Calculated properties

Within PBE, a neutral Mg vacancy (site 2 of 4) in MgS (P6_3mc, hexagonal) (supercell size: 48 atoms, chemical potential limit: Mg-rich) (remark: doubtful: it includes the strain energy of another functional's geometry) is found to have a formation energy of 5.96 eV.

Within PBE, a neutral Ga vacancy (site 1 of 2) in a sheet of GeGa2Te4 (28-atom supercell, elemental reference states) (remark: doubtful: it includes the strain energy of another functional's geometry) is found to have a formation energy of 1.48 eV.

Within r2SCAN, a neutral W antisite on the Se site (site 1 of 3) in NbWSe3Te (P3m1, trigonal) (24-atom supercell, elemental reference states) (remark: doubtful: it includes the strain energy of another functional's geometry) is found to have a formation energy of 5.53 eV.

Within PBEsol+D3(BJ), a neutral O vacancy (next to 1 Ge, 1 O, 1 Si and 1 Sn) in ordered Sn0.25Ge0.25Si0.5O2 (Cmm2, orthorhombic) (24-atom supercell, elemental reference states) (remark: doubtful: it includes the strain energy of another functional's geometry) is found to have a formation energy of 4.17 eV.

A neutral Ca vacancy in CaF2 (Fm-3m, cubic) (supercell size: 48 atoms, chemical potential limit: F-rich) was studied in PBEsol, where its formation energy equals 2.01 eV.

Within rVV10, a neutral native S interstitial in Mo2SBr2 (Cmcm, orthorhombic) (30-atom supercell, elemental reference states) is found to have a formation energy of 0.87 eV.

A neutral Ta antisite on the Nb site in Ta2NbN3 (P-6, hexagonal) (36-atom supercell, elemental reference states) was studied in revPBE (remark: doubtful: it includes the strain energy of another functional's geometry), where its formation energy equals -0.02 eV.

A neutral Nb vacancy in NbMoRu6 (P4/mmm, tetragonal) (+2% biaxial (001) strain, 32-atom supercell, elemental reference states) was studied in PBE, where its formation energy equals 4.36 eV.

A neutral Ta antisite on the Be site (14-fold site) in Be12Ta (C2/m, monoclinic) (supercell size: 26 atoms, chemical potential limit: Be-rich) was studied in PBEsol, where its formation energy equals 3.43 eV.

Within LDA, a neutral Si vacancy in B20 CoSi (supercell size: 32 atoms, chemical potential limit: Co-rich) (remark: doubtful: it includes the strain energy of another functional's geometry) is found to have a formation energy of 1.85 eV.

Within PBE, a neutral vanadium antisite on the Re site in VRe2TaO8 (Cmmm, orthorhombic) (24-atom supercell, elemental reference states) (remark: doubtful) is found to have a formation energy of -3.11 eV.

A neutral Mg vacancy in MgZn2O3 (P6_3mc, hexagonal) (48-atom supercell, elemental reference states) was studied in PBEsol, where its formation energy equals 8.25 eV.

A neutral Ge antisite on the Si site (next to 2 C) in Ge3Si2C (Cm, monoclinic) (36-atom supercell, elemental reference states) was studied in PBEsol, where its formation energy equals 0.25 eV.

A neutral P vacancy in ordered InP0.5As0.5 (R3m, rhombohedral) (28-atom supercell under +3% (0001) biaxial strain ({111} of the parent cubic lattice), pure-element chemical potentials) was studied in PBE, where its formation energy equals 2.31 eV.

Within PET-OMat-S (machine-learned potential), a neutral Ti vacancy in ZrTi2N3 (I4/mmm, tetragonal) (30-atom supercell, elemental reference states) is found to have a formation energy of 2.76 eV.

Within SevenNet-0 (machine-learned potential), a neutral I vacancy (3-fold site) in SrI2 (Pnma) (24-atom cell, Sr-rich) is found to have a formation energy of -0.86 eV.

Within PBE, a neutral Hf vacancy (next to 6 N) in Hf2Ti2CN3 (R3m, rhombohedral) (32-atom supercell, elemental reference states) (remark: doubtful: it includes the strain energy of another functional's geometry) is found to have a formation energy of 2.67 eV.

A neutral Zr vacancy in FeB-type ZrSi (supercell size: 32 atoms, chemical potential limit: Zr-rich) was studied in LAK (remark: doubtful: it includes the strain energy of another functional's geometry), where its formation energy equals 3.96 eV.

A neutral Sr-on-Al antisite in SrAl2Si2 (P-3m1) (45-atom cell, from the pure elements) was studied in r2SCAN (remark: doubtful: it includes the strain energy of another functional's geometry), where its formation energy equals 1.81 eV.

A neutral Nb vacancy in NbO (Pm-3m) (24-atom cell, Nb-rich) was studied in LDA (remark: doubtful: it includes the strain energy of another functional's geometry), where its formation energy equals 2.36 eV.

A neutral native Ti interstitial in TiPtSe2Te2 (Pm, monoclinic) (24-atom supercell, elemental reference states) was studied in PBE+D3(BJ), where its formation energy equals -0.75 eV.

Within MACE-MPA-0 (machine-learned potential), a neutral O vacancy (site 4 of 4) in Ba3TaTi2O9 (P4/mmm, tetragonal) (30-atom supercell, elemental reference states) is found to have a formation energy of 5.98 eV.

A neutral N vacancy (next to 1 Ga and 3 In) in InGaN2 (P3m1) (under +1% of biaxial strain in the (0001) plane (on the ordered crystal's own axes), 36-atom cell, from the pure elements) was studied in SevenNet-0 (machine-learned potential), where its formation energy equals 1.48 eV.

Within SCAN, neutral interstitial C in ZrTaN2 (P-6m2, hexagonal) (36-atom supercell, elemental reference states) (remark: doubtful: it includes the strain energy of another functional's geometry) is found to have a formation energy of 5.24 eV.

Within r2SCAN, neutral interstitial O in C11b Hf2Cu (supercell size: 27 atoms, chemical potential limit: Hf-rich) is found to have a formation energy of -4.78 eV.

A neutral N vacancy (site 4 of 4) in Hf2Ti5N7 (P-1) (28-atom cell, from the pure elements) was studied in PET-OMat-S (machine-learned potential), where its formation energy equals 3.08 eV.

A neutral Se vacancy (next to 1 Al and 3 Co) in LiAlCo4Se8 (F-43m, cubic) (28-atom supercell, elemental reference states) was studied in LDA (remark: doubtful: it includes the strain energy of another functional's geometry), where its formation energy equals 3.04 eV.

A neutral native O interstitial in MgO (supercell size: 54 atoms, chemical potential limit: Mg-rich) was studied in r2SCAN (remark: doubtful: it includes the strain energy of another functional's geometry), where its formation energy equals 8.37 eV.

Within r2SCAN, a neutral Te vacancy (site 3 of 3) in Sn4Ge2Se3Te3 (P3m1, trigonal) (36-atom supercell, elemental reference states) is found to have a formation energy of 2.18 eV.

Within r2SCAN, a neutral single vacancy in Ag (27-atom supercell, elemental reference states) is found to have a formation energy of 0.95 eV. In the lab, Ag (Fm-3m) shows a vacancy formation energy of 1.1 eV (monovacancy).

A neutral Cr vacancy in TiCrN2 (P4/mmm, tetragonal) (32-atom supercell, elemental reference states) was studied in rSCAN (remark: doubtful: it includes the strain energy of another functional's geometry), where its formation energy equals 0.92 eV.

Within LDA, a neutral Mo vacancy (site 2 of 2) in ordered W0.5Mo0.5N (P3m1, trigonal) (32-atom supercell, elemental reference states) is found to have a formation energy of 0.18 eV.